LAK gives Ru2NiAl3 in P4/mmm (+1.6% uniaxial strain along [001], other dimensions held) a DOS near E_F (about ±0.2 eV) of 0.505 states/eV per atom.
hybrid DFT (HSE06) predicts that TiAuAg in I4mm has a DOS near E_F (about ±0.2 eV) of 0.330 states/eV per atom, a spin polarization P close to the Fermi level of 30.63 % and a maximum atom-resolved spin moment of 0.743 μB.
N12-SX gives SrMg6Al2 in P4/mmm (+1.5% isotropic strain within the (001) plane) (remark: doubtful) a DOS near E_F (about ±0.2 eV) of 0.289 states/eV per atom.
WC gives Sr2Zn4GeSi3 in P-4m2 (under biaxial strain of +2% in the (001) plane, other dimensions fixed) a DOS near E_F (about ±0.2 eV) of 0.213 states/eV per atom, an energy relative to the unstrained structure of 7.624 meV atom⁻¹ and an avg. in-plane stress (+ = tension) of 2.989 GPa.
v2-sregTM predicts that ScIrCoGe in F-43m (cell parameters taken from ScIrCoSn) has a DOS near E_F (about ±0.2 eV) of 0.358 states/eV per atom, a mean Fermi speed of 4.702 10⁵ m/s, a spin polarization P close to the Fermi level of 71.41 % and a maximum atom-resolved spin moment of 1.296 μB.
DFT-PBEsol gives Zr2CoSi2 in C2/m a DOS near E_F (about ±0.2 eV) of 0.704 states/eV per atom.
BLYP gives CuAu2AgIn2 in R3m a DOS near E_F (about ±0.2 eV) of 0.395 states/eV per atom.
DFT-PBEsol predicts that ScPt2Ga7 in I4/mmm (+2.4% isotropic strain within the (110) plane) has a DOS near E_F (about ±0.2 eV) of 0.276 states/eV per atom and an avg. in-plane stress (+ = tension) of 3.479 GPa.